First-principles data

Calculations on Ti2Ag3Al3 in Pmmm with HSE06 (remark: doubtful: it includes the strain energy of another functional's geometry) yield a heat of formation of -0.1 eV/atom. With MACE-MPA-0 (machine-learned potential), we obtain for CaO$_2$ in C2/c a cell volume per atom of 13 Å³/atom. With HSE06, we obtain for YbNi$_2$As$_2$ in I4/mmm (+1% isotropic strain within the (100) plane) a calculated band gap of 0.0 eV. Calculations on ZnSb$_2$SeSCl$_2$ in Cm with HSE06 (remark: doubtful: it includes the strain energy of another functional's geometry) yield a heat of formation of -0.5 eV/atom. With SCAN, we obtain for ordered PbSe$_{0.5}$Te$_{0.5}$ in Pmn2$_1$ (remark: doubtful: it includes the strain energy of another functional's geometry) a heat of formation of -0.5 eV/atom. Calculations on MnFe$_3$Co$_2$ in Pm with PBEsol yield a heat of formation of 0.1 eV/atom. With SevenNet-0 (machine-learned potential), we obtain for Cs$_2$IrF$_6$ in Fm$\bar{3}$m a heat of formation of -2.2 eV/atom. With PET-OMat-S (machine-learned potential), we obtain for ZrIr$_2$Si in Cmcm (-2.25% isotropic strain within the (010) plane) an E$_{strained}$ − E$_{unstrained}$ of 20.36 meV atom⁻¹ and a mean in-plane stress σ$_∥$ (positive = tensile) of -9.484 GPa. With PET-OMat-S (machine-learned potential), we obtain for MgPdBN in P4/nmm a cell volume per atom of 12 Å³/atom. Calculations on MnCr$_2$GeSe$_6$ in R3 with HSE06 yield a calculated band gap of 0.0 eV. With HSE06, we obtain for MgAu$_2$Ga in Fm$\bar{3}$m (+2.4% isotropic strain within the (001) plane) a density of states within about 0.2 eV of the Fermi energy of 0.218 states/eV per atom. Calculations on V5S4 in I4/m (-1.2% biaxial strain in the (100) plane) with PBEsol yield a density of states within about 0.2 eV of the Fermi energy of 0.598 states/eV per atom, an E$_{strained}$ − E$_{unstrained}$ of 3.133 meV atom⁻¹ and a mean in-plane stress σ$_∥$ (positive = tensile) of -3.023 GPa. With r²SCAN, we obtain for Ti3Ta2NbGe4 in Amm2 (+1% biaxial strain in the (001) plane) an a of 3.532 angstrom, a b of 9.682 angstrom, a cell parameter along the c axis of 9.588 angstrom, a crystallographic density D$_x$ of 9.004 g cm⁻³, a ⟨d$_{NN}$⟩ of 2.581 angstrom and a distance from niobium to the closest atom in its first coordination shell of 2.624 angstrom. Calculations on RbSbTe2 in R3m with WC (remark: doubtful: it includes the strain energy of another functional's geometry) yield a heat of formation of -0.5 eV/atom. Calculations on cubic barium hexafluorostannate in No. 225 (+1.6% biaxial strain in the (111) plane, other dimensions held) with HSE06 yield an average electron effective mass of 0.68 m0. Calculations on C18H10Cl2O2S2 in P21/c with rVV10 yield a hole effective mass m$_h$* harmonically averaged over directions of 2.952 m0. Calculations on CdAg$_3$ in Pm$\bar{3}$m with LDA (VWN) yield a density of states within about 0.2 eV of the Fermi energy of 0.276 states/eV per atom and an average band velocity magnitude at E$_F$ of 12.56 10⁵ m/s. With r²SCAN, we obtain for MgCd$_5$S$_4$Te$_2$ in P3m1 a bulk modulus B of 52 GPa. With PET-OMat-S (machine-learned potential), we obtain for HgZn2SeTe2 in P3m1 a single-crystal elastic constant C44 of 16.47 GPa, a Poisson's ratio ν$_H$ in the Hill approximation of 0.310, a speed of sound (longitudinal, polycrystalline) of 3.245 km/s, an aggregate shear-wave velocity V$_S$ of 1.703 km/s and an elastic Debye temperature θ$_D$ of 182.6 K. With OFR2, we obtain for TiTaV$_2$C$_4$ in C2/m (cell parameters taken from HfTaV$_2$C$_4$) a calculated band gap of 0.0 eV. With MN15-L, we obtain for C3ClN in P21/m an average electron effective mass of 0.92 m0. Calculations on As$_2$S$_2$Se in R$\bar{3}$m (+0.75% isotropic strain within the (0001) plane) with LDA yield an average electron effective mass of 0.17 m0. Calculations on Na2MgCl2Br2 in Cmmm with SevenNet-0+D3(BJ) (machine-learned potential) yield a frequency of the lowest Γ-point optical mode (negative values denote imaginary frequencies) of 69.36 1/cm. With PBEsol, we obtain for AlSr$_2$NbO$_6$ in P4/mmm (remark: doubtful) an average electron effective mass of 0.40 m0.